formula & space group & case & method & remark & result \\
\hline
amorphous SiO$_{2}$ with an areal OH density of 4.1 groups/nm² & - & reaction O-H* + (O)2SiHCl* → (O)3SiH* + HCl (later ligand exchange; following O-H* + SiHCl3 → O-SiHCl2* + HCl and then O-H* + O-SiHCl2* → (O)2SiHCl* + HCl; the grafted Si is bonded to two O of the surface), 1.45 nm² cell & r²SCAN+rVV10 & may be largely strain; one patch of a glass that a learned potential made & new Si-O bond length in the product 1.66 Å \\
zinc-blende ZnSe & F-43m & interstitial C & DD-RSH-CAM & - & shortest C–Se bond length, q = +3 1.89 Å; shortest C–Se bond length, q = +2 1.84 Å; shortest C–Se bond length, q = +1 1.73 Å; shortest C–Se bond length, q = 0 1.80 Å; shortest C–Se bond length, q = -1 1.89 Å; shortest C–Se bond length, q = -2 1.93 Å \\
gaseous MgCp(SMe) & - & name: (cyclopentadienyl)(methanethiolato)magnesium & r²SCAN-D4//ωB97X-D3(BJ) & not checked against measurements & vertical ionization energy 7.89 eV; adiabatic ionization energy 7.84 eV; EA_adiab 0.37 eV; vertical electron detachment energy of the anion 1.09 eV \\
P42/nmc-phase HfO$_{2}$ with 3.12% Sn cation substitution and uncompensated vacancies on 3.12% of the O sites & - & stress-free, one quasi-random Hf31SnO62 cell & r²SCAN+rVV10 & the cell is held, and may deform if free & effective infrared-active mode frequency 172 cm^-1 \\
removal of one oxygen atom from an isolated RuO$_{2}$Cl$_{2}$ molecule to leave RuOCl$_{2}$ & - & - & CCSD(T)//ωB97X-D3(BJ) & not checked against measurements; some of this molecule's thresholds have a large triples correction; a ground state's spin is unsure; spin-contaminated & BDE at 0 K 3.92 eV \\
Pca2_1 ZrO$_{2}$(001) ferroelectric capacitor with Si-terminated CoSi$_{2}$(001) electrodes under short-circuit boundary conditions & - & 8 cation planes thick, fluorite-type CoSi2 strained to fit the film, abrupt single-domain model, polarization counted from cubic fluorite, planes counted from the interface that the polarization points away from & r²SCAN+rVV10 & not checked against measurements & polar cation–anion off-centring along the film normal in cation layer 2 0.29 Å; polar cation–anion off-centring along the film normal in cation layer 3 0.30 Å; polar cation–anion off-centring along the film normal in cation layer 4 0.30 Å; polar cation–anion off-centring along the film normal in cation layer 5 0.30 Å; polar cation–anion off-centring along the film normal in cation layer 6 0.30 Å; polar cation–anion off-centring along the film normal in cation layer 7 0.29 Å \\
tetragonal (P42/nmc) Hf0.5Zr0.5O2 with Sn on 6.25% of the cation sites & - & clamped to the polar phase's (001) plane at 0% biaxial strain, in its own lowest orientation, one quasi-random Hf15Zr15Sn2O64 cell & LDA & not checked against measurements & shortest edge length of the pseudo-cubic unit cell 4.996 Å; length of the middle pseudocubic axis 5.018 Å; pseudocubic long-axis length 5.201 Å \\
Si$_{2}$H$_{6}$ on bare TiO$_{2}$ anatase (101) & - & coverage 0.86 per nm², intact & rev-vdW-DF2//r²SCAN+rVV10 & not checked against measurements; at best metastable, as a reacted form is lower in r2SCAN+rVV10 & E$_{slab}$+ads − E$_{slab}$ − E$_{ads}$,free -0.49 eV \\